a bilayer of ZrSSe (S-Zr-Se from the bottom) on GaSe midway between AbbA BcA and AbbA CaB stacking (sites lettered from the bottom, anions in capitals, strained to a common lattice) was studied in r2SCAN+rVV10 (remark: not checked against measurements), where its energy relative to AbbA BcA stacking equals 19.25 meV per unit cell, its interlayer spacing between the facing atomic planes equals 3.276 Å and its electrostatic potential step (vacuum above minus below) equals -111.4 mV. a parallel bilayer of CdI2-type ZnBr2 on GaSe with its upper layer shifted 5/6 of the cell's long diagonal from AbbA AbC stacking (sites lettered bottom to top, anions in capitals, strained to a common lattice, AbbA BcA at 1/3) was studied in r2SCAN+rVV10 (remark: not checked against measurements), where its energy relative to AbbA BcA stacking equals 36.79 meV per unit cell, its interlayer spacing between the facing atomic planes equals 3.651 Å and its electrostatic potential step (vacuum above minus below) equals 48.4 mV. a parallel bilayer of MgBr2 on GaSe midway between AbbA BcA and AbbA CaB stacking (stacking listed bottom to top, anions in uppercase, layers strained to a common in-plane lattice constant) was studied in HSE06-D3(BJ) on r2SCAN+rVV10 geometries (remark: not checked against measurements; sensitive to the layer spacing, which this method didn't relax), where its energy relative to AbbA BcA stacking equals 16.08 meV per unit cell. a bilayer of HfSSe (S-Hf-Se from the bottom) on GaSe in AbbA CaB stacking (sites lettered from the bottom, anions in capitals, strained to a common lattice) was studied in HSE06-D3(BJ) on r2SCAN+rVV10 geometries (remark: not checked against measurements; sensitive to the layer spacing, which this method didn't relax), where its energy relative to AbbA BcA stacking equals 14.18 meV per unit cell.